First-principles data

r2SCAN gives Sn4Cu2La3 [No. 12] a 400–700 nm absorption cross section per volume of a sphere in water in the small-particle limit of 14 μm²/μm³ and a 700–1350 nm absorption cross section per volume of a sphere in water in the small-particle limit of 4.9 μm²/μm³. r2SCAN predicts that Hf6GeAs3P2 [C2/m] has a 400–700 nm absorption cross section per volume of a sphere in water in the small-particle limit of 15 μm²/μm³ and a 700–1350 nm absorption cross section per volume of a sphere in water in the small-particle limit of 7.2 μm²/μm³. r2SCAN gives Al2TaTi3C2 [No. 156] a 400–700 nm absorption cross section per volume of a sphere in water in the small-particle limit of 12 μm²/μm³ and a 700–1350 nm absorption cross section per volume of a sphere in water in the small-particle limit of 6.1 μm²/μm³. r2SCAN gives MoW2Nb [No. 216] a 400–700 nm absorption cross section per volume of a sphere in water in the small-particle limit of 11 μm²/μm³ and a 700–1350 nm absorption cross section per volume of a sphere in water in the small-particle limit of 4.0 μm²/μm³. r2SCAN predicts that SnPdRh2 [No. 123] has a 400–700 nm absorption cross section per volume of a sphere in water in the small-particle limit of 13 μm²/μm³ and a 700–1350 nm absorption cross section per volume of a sphere in water in the small-particle limit of 3.9 μm²/μm³. r2SCAN gives VRe [Pm-3m] a 400–700 nm absorption cross section per volume of a sphere in water in the small-particle limit of 9.1 μm²/μm³ and a 700–1350 nm absorption cross section per volume of a sphere in water in the small-particle limit of 4.6 μm²/μm³. r2SCAN predicts that Rh2SrSb [No. 166] has a 400–700 nm absorption cross section per volume of a sphere in water in the small-particle limit of 17 μm²/μm³ and a 700–1350 nm absorption cross section per volume of a sphere in water in the small-particle limit of 5.8 μm²/μm³. r2SCAN predicts that PtPd2LaSi [No. 107] has a 400–700 nm absorption cross section per volume of a sphere in water in the small-particle limit of 16 μm²/μm³ and a 700–1350 nm absorption cross section per volume of a sphere in water in the small-particle limit of 6.3 μm²/μm³. r2SCAN predicts that GaRu5Y6 [No. 71] has a 400–700 nm absorption cross section per volume of a sphere in water in the small-particle limit of 19 μm²/μm³ and a 700–1350 nm absorption cross section per volume of a sphere in water in the small-particle limit of 5.6 μm²/μm³. r2SCAN predicts that Ga4Ir3RuY2 [No. 115] has a 400–700 nm absorption cross section per volume of a sphere in water in the small-particle limit of 16 μm²/μm³ and a 700–1350 nm absorption cross section per volume of a sphere in water in the small-particle limit of 4.7 μm²/μm³. r2SCAN gives CaCo3Si2 [P6/mmm] a 400–700 nm absorption cross section per volume of a sphere in water in the small-particle limit of 24 μm²/μm³ and a 700–1350 nm absorption cross section per volume of a sphere in water in the small-particle limit of 5.5 μm²/μm³. r2SCAN+rVV10 predicts that AgIn4SnSe8 [R3m] has a 400–700 nm absorption cross section per volume of a sphere in water in the small-particle limit of 5.1 μm²/μm³ and a 700–1350 nm absorption cross section per volume of a sphere in water in the small-particle limit of 2.0 μm²/μm³. r2SCAN+rVV10 predicts that BiInPd [No. 63] has a 400–700 nm absorption cross section per volume of a sphere in water in the small-particle limit of 17 μm²/μm³ and a 700–1350 nm absorption cross section per volume of a sphere in water in the small-particle limit of 4.2 μm²/μm³. r2SCAN predicts that Ga4Au5Ba2 [No. 69] has a 400–700 nm absorption cross section per volume of a sphere in water in the small-particle limit of 20 μm²/μm³ and a 700–1350 nm absorption cross section per volume of a sphere in water in the small-particle limit of 5.0 μm²/μm³. r2SCAN predicts that Au2Dy5Sb [No. 140] has a 400–700 nm absorption cross section per volume of a sphere in water in the small-particle limit of 24 μm²/μm³ and a 700–1350 nm absorption cross section per volume of a sphere in water in the small-particle limit of 6.2 μm²/μm³. r2SCAN predicts that Ta5ScC6 [No. 12] has a 400–700 nm absorption cross section per volume of a sphere in water in the small-particle limit of 23 μm²/μm³ and a 700–1350 nm absorption cross section per volume of a sphere in water in the small-particle limit of 6.4 μm²/μm³. r2SCAN predicts that PtPdMg6 [No. 166] has a 400–700 nm absorption cross section per volume of a sphere in water in the small-particle limit of 21 μm²/μm³ and a 700–1350 nm absorption cross section per volume of a sphere in water in the small-particle limit of 4.0 μm²/μm³. r2SCAN predicts that Sc2PtAl3 [R-3m] has a 400–700 nm absorption cross section per volume of a sphere in water in the small-particle limit of 23 μm²/μm³ and a 700–1350 nm absorption cross section per volume of a sphere in water in the small-particle limit of 5.6 μm²/μm³. r2SCAN predicts that Ga3ZnLa3Ge2 [No. 189] has a 400–700 nm absorption cross section per volume of a sphere in water in the small-particle limit of 11 μm²/μm³ and a 700–1350 nm absorption cross section per volume of a sphere in water in the small-particle limit of 3.7 μm²/μm³. r2SCAN predicts that Cu10MgSc [No. 47] has a 400–700 nm absorption cross section per volume of a sphere in water in the small-particle limit of 21 μm²/μm³ and a 700–1350 nm absorption cross section per volume of a sphere in water in the small-particle limit of 3.2 μm²/μm³. r2SCAN predicts that hcp Ni [P63/mmc] has a 400–700 nm absorption cross section per volume of a sphere in water in the small-particle limit of 14 μm²/μm³ and a 700–1350 nm absorption cross section per volume of a sphere in water in the small-particle limit of 3.4 μm²/μm³. r2SCAN predicts that Sn3PdNi2La3 [No. 189] has a 400–700 nm absorption cross section per volume of a sphere in water in the small-particle limit of 13 μm²/μm³ and a 700–1350 nm absorption cross section per volume of a sphere in water in the small-particle limit of 3.8 μm²/μm³. r2SCAN predicts that Ga2CuSc2 [No. 127] has a 400–700 nm absorption cross section per volume of a sphere in water in the small-particle limit of 18 μm²/μm³ and a 700–1350 nm absorption cross section per volume of a sphere in water in the small-particle limit of 6.2 μm²/μm³. r2SCAN+rVV10 predicts that In3BiTe [P21/m] has a 400–700 nm absorption cross section per volume of a sphere in water in the small-particle limit of 11 μm²/μm³ and a 700–1350 nm absorption cross section per volume of a sphere in water in the small-particle limit of 2.4 μm²/μm³. r2SCAN gives Ca2Ir4GaGe3 [P-4m2] a 400–700 nm absorption cross section per volume of a sphere in water in the small-particle limit of 19 μm²/μm³ and a 700–1350 nm absorption cross section per volume of a sphere in water in the small-particle limit of 5.6 μm²/μm³. r2SCAN gives ZnIr2Hf3 [No. 65] a 400–700 nm absorption cross section per volume of a sphere in water in the small-particle limit of 16 μm²/μm³ and a 700–1350 nm absorption cross section per volume of a sphere in water in the small-particle limit of 4.7 μm²/μm³. r2SCAN predicts that Cu3SbS2 [No. 12] has a 400–700 nm absorption cross section per volume of a sphere in water in the small-particle limit of 24 μm²/μm³ and a 700–1350 nm absorption cross section per volume of a sphere in water in the small-particle limit of 11 μm²/μm³. r2SCAN+rVV10 gives AgTe [No. 12] a 400–700 nm absorption cross section per volume of a sphere in water in the small-particle limit of 9.7 μm²/μm³ and a 700–1350 nm absorption cross section per volume of a sphere in water in the small-particle limit of 11 μm²/μm³. r2SCAN gives HfTi3N2 [P-3m1] a 400–700 nm absorption cross section per volume of a sphere in water in the small-particle limit of 16 μm²/μm³ and a 700–1350 nm absorption cross section per volume of a sphere in water in the small-particle limit of 6.0 μm²/μm³. r2SCAN predicts that Sc2Pt2Al3Ge [Cm] has a 400–700 nm absorption cross section per volume of a sphere in water in the small-particle limit of 14 μm²/μm³ and a 700–1350 nm absorption cross section per volume of a sphere in water in the small-particle limit of 4.4 μm²/μm³. r2SCAN gives InAuRuLa2 [No. 11] a 400–700 nm absorption cross section per volume of a sphere in water in the small-particle limit of 15 μm²/μm³ and a 700–1350 nm absorption cross section per volume of a sphere in water in the small-particle limit of 4.9 μm²/μm³. r2SCAN+U gives Ruddlesden-Popper Co2Sr3O7 a 400–700 nm absorption cross section per volume of a sphere in water in the small-particle limit of 36 μm²/μm³ and a 700–1350 nm absorption cross section per volume of a sphere in water in the small-particle limit of 9.0 μm²/μm³.